Simulation summary

crystal; space group; theory; average volume per atom [Å³ per atom]
chromium tantalate; I4_1md, #109; PBEsol; 10.8